Calculated properties

Crystal; Symmetry; System; Theory; Calculated band gap [eV]; observed
Ti2Mg3O7; Cmc2_1; -; mBJ; 3.9; -
MoZrO5; I4mm; external pressure of 4 GPa; DFT (r2SCAN); 1.3; -
strontium stannate; I4/mcm; cell parameters taken from SrTiO3; PBE0; 5.7; unstrained SrSnO3 (perovskite, Pnma): optical gap 4.06 eV
α-beryllium chloride; -; (100) in-plane biaxial strain of +2%; rVV10; 6.1; -
ordered Ta0.75Nb0.25Ru; Pmmm; -; BLYP; 0.0; -
Rh2BaB2; I4/mmm; -; MS2; 0.0; -
InP2N3; Cm; -; GW (G0W0 from PBE); 1.3; -
ordered In0.5Al0.5N; P3m1; -; GW (G0W0 from PBE); 1.5; In0.5Al0.5N (alloy, wurtzite, P63mc): optical gap 2.56 eV (film, sputtered on sapphire, degenerate n-type 10^20-10^21 cm-3, Burstein-Moss shifted)
InGaSb2; Cm; P1 order; DFT (PBEsol); 0.0; Ga0.5In0.5Sb (alloy, F-43m): band gap 0.43 eV
SrTiO3; P4mm; at 20 GPa; LAK; 2.6; SrTiO3 (Pm-3m) at ambient pressure: band gap 3.2 eV (298 K)
MoHfN2; P-3m1; (10-10) in-plane biaxial strain of +1.6%; DFT (PBE); 0.0; -
InMo; Pm-3m; -; vdW-DF-cx; 0.0; -